Computed values

crystal & case & method & remark & result \\
\hline
amorphous Si–N–O (40 at.% Si, 40 at.% N and 20 at.% O) & Re incorporated on the Si site (Re_Si) & hybrid DFT (HSE06) & this method missed its lab check in oxides; a learned potential made the glass; only 3 of 6 sites gave a value & trap level σ over sites (vertical transition +2 → +1, energies from Ev) 0.31 eV \\
amorphous Ta–O (28.6 at.% Ta and 71.4 at.% O) & Gd incorporated on the Ta site (Gd_Ta) & hybrid DFT (HSE06) & this method missed its lab check; a learned potential made the glass; only 3 of 6 sites gave a value & trap level σ over sites (vertical transition -2 → -1, energies from Ev) 0.28 eV \\
amorphous Hf–Si–N–O (18.2 at.% Hf, 18.2 at.% Si, 18.2 at.% N and 45.5 at.% O) & P incorporated on the Si site (P_Si) & hybrid DFT (HSE06) & this method missed its lab check in oxides; a learned potential made the glass & trap level σ over sites (vertical transition -1 → 0, energies from Ev) 0.08 eV \\
amorphous Te–O (33.3 at.% Te and 66.7 at.% O) & F incorporated on the O site (F_O) & hybrid DFT (HSE06) & this method missed its lab check; a learned potential made the glass & trap level σ over sites (vertical transition 0 → +1, energies from Ev) 0.40 eV; trap level σ over sites (vertical transition 0 → -1, energies from Ev) 0.38 eV \\
amorphous Zr–O (33.3 at.% Zr and 66.7 at.% O) & Pt incorporated on the Zr site (Pt_Zr) & hybrid DFT (HSE06) & this method missed its lab check; a learned potential made the glass & trap level σ over sites (vertical transition -3 → -2, energies from Ev) 0.42 eV; trap level σ over sites (vertical transition -4 → -3, energies from Ev) 0.76 eV \\
amorphous Ti–O (33.3 at.% Ti and 66.7 at.% O) & Re incorporated on the Ti site (Re_Ti) & hybrid DFT (HSE06) & this method missed its lab check; a learned potential made the glass; only 2 of 6 sites gave a value & trap level σ over sites (vertical transition +1 → 0, energies from Ev) 0.14 eV; trap level σ over sites (vertical transition -1 → 0, energies from Ev) 0.31 eV \\
amorphous Nb–O (28.6 at.% Nb and 71.4 at.% O) & Ru incorporated on the Nb site (Ru_Nb) & hybrid DFT (HSE06) & this method missed its lab check; a learned potential made the glass & trap level σ over sites (vertical transition +1 → 0, energies from Ev) 0.47 eV; trap level σ over sites (vertical transition 0 → +1, energies from Ev) 0.37 eV; trap level σ over sites (vertical transition 0 → -1, energies from Ev) 0.42 eV; trap level σ over sites (vertical transition -1 → 0, energies from Ev) 0.11 eV; trap level σ over sites (vertical transition -1 → -2, energies from Ev) 0.24 eV; trap level σ over sites (vertical transition -2 → -1, energies from Ev) 0.30 eV \\
amorphous Al–N (50 at.% Al and 50 at.% N) & B interstitial defect (B_i) & hybrid DFT (HSE06) & this method missed its lab check in oxides; a learned potential made the glass & trap level σ over sites (vertical transition +2 → +3, energies from Ev) 0.39 eV; trap level σ over sites (vertical transition +2 → +1, energies from Ev) 0.31 eV \\
amorphous Hf–O (33.3 at.% Hf and 66.7 at.% O) & Pt interstitial defect (Pt_i) & hybrid DFT (HSE06) & this method missed its lab check; a learned potential made the glass & trap level σ over sites (vertical transition -1 → 0, energies from Ev) 0.56 eV \\
amorphous Ga–O (40 at.% Ga and 60 at.% O) & holes trapped by the film itself & hybrid DFT (HSE06) & this method missed its lab check; a learned potential made the glass & trap level σ over sites (vertical transition +1 → 0, energies from Ev) 0.26 eV \\
amorphous In–Ga–Zn–O (14.3 at.% In, 14.3 at.% Ga, 14.3 at.% Zn and 57.1 at.% O) & Pb incorporated on the In site (Pb_In) & hybrid DFT (HSE06) & this method missed its lab check; a learned potential made the glass; often inside a band & trap level σ over sites (vertical transition 0 → -1, energies from Ev) 0.28 eV \\
amorphous La–Al–O (20 at.% La, 20 at.% Al and 60 at.% O) & Ge incorporated on the La site (Ge_La) & hybrid DFT (HSE06) & this method missed its lab check; a learned potential made the glass & trap level σ over sites (vertical transition 0 → +1, energies from Ev) 0.62 eV; trap level σ over sites (vertical transition 0 → -1, energies from Ev) 0.44 eV; trap level σ over sites (vertical transition -1 → 0, energies from Ev) 0.33 eV \\